Q: What does MACE-MPA-0 (machine-learned potential) give for tetragonal PbMg<sub>2</sub>GeSb<sub>4</sub> (space group I-4, tetragonal)?
A: The volume per atom is 34.5 Å³ per atom.

Task: estimate the HSE06 hybrid DFT result for SnPbS$_{4}$ (space group P2$_{1}$/c).
Answer: E$_{form}$ -0.24 eV atom⁻¹

Q: What does DFT (PBEsol) give for ordered Ba$_{0.5}$Sr$_{0.5}$ZnSi$_{0.5}$Ge$_{0.5}$ (space group P3m1) (remark: without LO-TO splitting)?
A: The highest phonon wavenumber at q = 0 (without LO–TO splitting) is 271 cm-1.

Task: estimate the PET-OMAD-S (machine-learned potential) result for Ti$_{3}$VC$_{2}$N$_{2}$ (space group P4mm).
Answer: frequency of the lowest Γ-point optical mode (negative values denote imaginary frequencies) 186.3 cm-1